Calculated properties

Formula	Space group	System	Method	Remark	Result
bilayer of GaSe-type GaInS2 (S-Ga-In-S from the bottom) in AbbA BccB stacking	-	sites lettered from the bottom, anions in capitals	optB86b-vdW	not checked against measurements	energy of the valence band top measured from the vacuum level above -6.535 eV; CBM vs. vacuum (top surface) -5.133 eV
a-InGaZnO (In:Ga:Zn = 4:2:3)	-	Ga atom (bonded to 4 O; 3.97 Å from the defect) at an O vacancy (charge +2; the missing O was bonded to 4 In; nearest metals In at 2.3 Å, In at 2.5 Å, In at 2.6 Å, Zn at 3.2 Å and In at 3.4 Å)	r2SCAN meta-GGA	such values missed their lab check; a learned potential made the glass	quadrupole interaction constant C_Q of the ⁷¹Ga nucleus -15.9 MHz; asymmetry ηQ of the quadrupole coupling tensor 0.62
tetragonal rutile SnO2	-	Tc incorporated on the Sn sublattice, in its lowest form at each charge	r2SCAN meta-GGA	not checked against measurements	(1+/0) thermodynamic transition level above the valence band edge 0.97 eV; shift per unit pressure of the (+1/0) defect level measured from the valence band edge, ET − EV 13 meV/GPa; pressure coefficient of the (+1/0) transition level relative to the conduction band, as depth below the CBM 40 meV/GPa
interstitial hydrogen near the interface between SiO2 and Ge(001)	-	1.0 Å into the amorphous SiO2 from interface 2, bonded to 1 O at charge +1, bonded to 1 O at charge -1	HSE06 hybrid DFT	one site in one model; the H stays a proton, with its electrons on the stack's own atoms; this method missed its lab check; includes rebonding	vertical CTL (0 → +1) referenced to the Ge VBM -0.23 eV; Franck-Condon relaxation energy in charge state +1 after the vertical transition from 0 0.66 eV; ΔQ (+1/0) 7.0 amu^½ Å
Mo(110) (clean)	-	band of the O-C stretch of CH3 bonded to O (one mode per cell) at the reacting site before the step OMe* → O* + CH3* (earlier: OMe is adsorbed alone), 1.1 nm² cell	r2SCAN+rVV10	-	mean bond distance of the stretching bonds 1.438 Å; bond-parallel Cartesian force constant k∥ between the two bonded atoms 17.3 eV/Å²
unpassivated, adsorbate-free Ge(001) surface, 2×1	-	reaction InCH3(g) → InCH3* (adsorption of a growth species), 2.56 nm² cell	HSE06-D3(BJ)//r2SCAN+rVV10	not checked against measurements	energy of adsorption (negative when energetically favourable) -2.06 eV
4H-SiC(0001), with one OH on each top Si atom	-	ordered monolayer of the aminosilane C6H17NSi (O-H* + R-SiMe2(NMe2) → O-SiMe2R* + HNMe2, R = ethyl), 2.44 molecules per nm², 1 per cell	r2SCAN+rVV10 on rev-vdW-DF2 geometries	this kind of calculation missed its lab check; on the hexagonally stacked one of this polytype's two terraces; such changes were mostly too negative; the uncoated slab has two close forms, which differ in work function	work function change upon coating (vacuum level shift, no band bending) -0.15 eV
amorphous Ga-Zn oxide (Ga:Zn = 1:2)	-	O atom (bonded to 2 Ga and 2 Zn; 1.85 Å from the defect) at an O vacancy holding one H (charge -1; as H on metal; the missing O was bonded to 3 Ga; nearest metals Ga at 1.5 Å, Ga at 1.9 Å, Ga at 2.0 Å, Zn at 2.5 Å and Zn at 3.4 Å)	HSE06 on r2SCAN geometries	such values missed their lab check; a learned potential made the glass; it may ionize in a larger cell; metals trap two of the electrons, and in HSE06 such forms are almost never as stable as charge +1	¹⁷O C_Q 2.91 MHz
indium gallium oxide (amorphous, 2 In per 1 Ga)	-	defect-free, quenched sample 7	LAK ΔSCF on r2SCAN geometries	such values missed their lab check; a learned potential made the glass	change in the average core-level separation Eb(O 1s) − Eb(In 3d) compared with the In2O3 crystal -0.01 eV; change in the average O 1s − Ga 2p binding energy difference relative to crystalline β-Ga2O3 -0.49 eV
bare Pt(111)	-	F atom (in F5W; bonded to W; F-W 1.87 Å) of the adsorbed product of the step WF6 → WF5* + F*, coverage 0.94 per nm²	r2SCAN ΔSCF on r2SCAN+rVV10 geometries	not checked against measurements; the program warned about the relaxation's electronic state; the product may have lower forms	F 1s BE shift, initial-state part (adsorbate-free surface WF added, reference: F bonded to W in gas-phase WF6) -1.42 eV
indium gallium oxide (amorphous, 3 In per 1 Ga)	-	In atom (with a share of the trapped electrons; neighbours O at 2.12, 2.18, 2.18, 2.30 and 2.45 Å; nearest metal Ga at 3.12 Å; 2.07 Å from the defect) at an O vacancy (charge 0; the missing O was bonded to 2 In and 1 Ga; nearest metals In at 1.9 Å, In at 2.1 Å, Ga at 2.1 Å, In at 3.4 Å and In at 3.5 Å)	LAK on r2SCAN geometries	such values missed their lab check, which had only other elements; a learned potential made the glass; it may ionize in a larger cell	¹¹⁵In quadrupolar coupling constant C_Q -183 MHz; asymmetry ηQ of the quadrupole coupling tensor 0.51
indium zinc oxide (amorphous, 1 In per 1 Zn)	-	Zn atom (neighbours O at 1.93 and 1.95 Å; nearest metal Zn at 2.69 Å; 3.19 Å from the defect) with the most spin in its sphere at an O vacancy holding one H (charge 0; as H on metal; the missing O was bonded to 1 In and 2 Zn; nearest metals Zn at 1.8 Å, Zn at 1.9 Å, In at 2.7 Å, Zn at 3.2 Å and Zn at 3.7 Å)	r2SCAN meta-GGA	a learned potential made the glass; this form is never the stable one in HSE06	atomic s spin population ρs in the PAW sphere 0.139 electrons; p spin population ρp inside the atom's PAW sphere 0.075 electrons; spin-up minus spin-down d occupation in the atom's PAW sphere -0.011 electrons
GaN	P6_3mc	Ga-site Ca at an a+c mixed threading dislocation (TMD), Burgers vector 1/3⟨11-23⟩, line along [0001], glide plane (1-100), lowest core structure found, one defect per 10.4 Å of line	r2SCAN meta-GGA	-	shortest interatomic distance from Ca in the bulk crystal (charge state -1) 2.22 Å; net charge on the calcium atom from Löwdin population analysis, for the bulk defect with total charge -1 1.83 e
ZrSiO4	I4_1/amd	complex of an O vacancy and F incorporated on the O sublattice, in the lowest form on its migration path	DD-r2SCAN	a rival form or path lies close; not checked against measurements	minimum eigenvalue of the elastic dipole tensor P(q = +1), electron chemical potential at the VBM (positive for a defect that expands the host) -8.6 eV; middle principal elastic dipole moment at charge +1, Fermi level at VBM (sign convention: positive expands the crystal) -3.9 eV; highest elastic dipole principal value for the defect with charge +1, Fermi level at the top of the valence band (expansion positive) 0.0 eV
GB diffusion of O in fcc Ir, Σ9 (114)[1-10] symmetric tilt boundary	-	-	GGA-PBEsol	the same calculation in r2SCAN missed its lab check	[1-10] diffusion activation energy, migration plus any defect formation 0.54 eV; [22-1] diffusion activation energy, migration plus any defect formation 2.73 eV; activation energy difference relative to bulk diffusion, along the easiest direction -2.11 eV; Qgb,min − Q_bulk + E_seg -3.66 eV
interstitial oxygen near the 4H-SiC(11-20)/SiO2 interface	-	1.0 Å into the amorphous SiO2 from interface 2, bonded to 2 Si at charge +2, bonded to 2 Si at charge -2	HSE06 hybrid DFT	one site in one model; one charge is only metastable; its rebonding leaves an atom further out short of a bond; this method missed its lab check; includes rebonding	vertical charge transition level (charge -1 to 0) above the valence-band maximum of 4H-SiC 0.02 eV; Franck-Condon relaxation energy in charge state 0 after the vertical transition from -1 3.16 eV; ΔQ (0/-1) 14.3 amu^½ Å
F at the Ru(0001)/Si-terminated 3C-SiC(111) coincidence interface	-	one solute atom per 0.76 nm², matched at 4:3 surface cells, rotated by 30°, SiC strained by 1.4% and 1.4%	RPBE	not checked against measurements; an idealized interface, with no sites tried inside the SiC	energy change on moving the solute from a substitutional site in bulk Ru to the most stable segregation site -2.90 eV
atomic hydrogen on the aluminum/scandium-terminated Al3Sc(111) surface precovered with iodine at 6.0 atoms/nm²	-	1.16 nm² cell	rev-vdW-DF2	-	shortest adsorbate-to-substrate H–Al bond distance 1.86 Å; shortest adsorbate-to-substrate H–Sc bond distance 1.99 Å
indium gallium oxide (amorphous, 1 In per 1 Ga)	-	O atom (bonded to 1 In and 2 Ga; 3.01 Å from the defect) at an O vacancy (charge 0; the missing O was bonded to 1 In and 2 Ga; nearest metals Ga at 1.5 Å, Ga at 1.7 Å, In at 2.3 Å, In at 3.5 Å and In at 3.6 Å)	r2SCAN meta-GGA	such values missed their lab check; a learned potential made the glass	¹⁷O C_Q 5.87 MHz; asymmetry ηQ of the quadrupole coupling tensor 0.23
the gas-phase addition RuOF4 + HI → Ru(OH)F4I	-	-	transition-state theory with Eckart tunneling on r2SCAN-D4//ωB97X-D3(BJ)	not checked against measurements; spin-contaminated; needs a change of spin, so may be far slower; may be far slower at low pressure; a path in another spin may be far faster	log10 of the high-pressure rate constant k∞ (cm³ molecule⁻¹ s⁻¹) on the singlet potential energy surface at T = 100 °C -23.5; log10 of the high-pressure rate constant k∞ (cm³ molecule⁻¹ s⁻¹) on the singlet potential energy surface at T = 200 °C -21.4; log10 of the high-pressure rate constant k∞ (cm³ molecule⁻¹ s⁻¹) on the singlet potential energy surface at T = 300 °C -19.9; log10 of the high-pressure rate constant k∞ (cm³ molecule⁻¹ s⁻¹) on the singlet potential energy surface at T = 400 °C -18.8
Ba,Mo-codoped polar orthorhombic ZrO2 (Pca2₁) with 3.12% Ba and 3.12% Mo on the cation sites	-	stress-free, one quasi-random Zr30BaMoO64 cell, uniform polarization reversal with the polar and spacer layers swapping roles	r2SCAN meta-GGA	not checked against measurements	polarisation switching barrier 21.3 meV per formula unit; relative energy of the reversed state (initial state = 0, dopants not redistributed) 0.2 meV per formula unit; spontaneous polarization Ps (half the switched charge along c) 43.8 μC/cm²
single Ge adatom on Cl-terminated Si(111) (one Cl per surface Si atom)	-	-	HSE06+D3(BJ)//r2SCAN+rVV10	not checked against measurements; the adatom is metastable, as it's lower once it enters or rearranges the surface; D3's coefficients switch near this geometry	adatom binding energy relative to the free atom (negative = bound) -1.096 eV
gas-phase ligand-exchange reaction TaHF4 + AlH3 → TaH2F3 + AlH2F	-	-	collision-limit rate theory on ωB97M-V//ωB97X-D3(BJ)	not checked against measurements; no saddle was found, and the real rate may be far lower; the pair may be trapped as a complex	log₁₀ of an upper limit to the reaction efficiency per collision at 100 °C in the high-pressure limit -0.1; log₁₀ of an upper limit to the reaction efficiency per collision at 200 °C in the high-pressure limit -0.1; log₁₀ of an upper limit to the reaction efficiency per collision at 300 °C in the high-pressure limit -0.1; log₁₀ of an upper limit to the reaction efficiency per collision at 400 °C in the high-pressure limit -0.1
gaseous SI	-	name: sulfur monoiodide	binary-encounter-Bethe (BEB) theory on G0W0 levels//ωB97X-D3(BJ)	this method missed its lab check	peak total electron-impact ionisation cross-section 9.38 Å²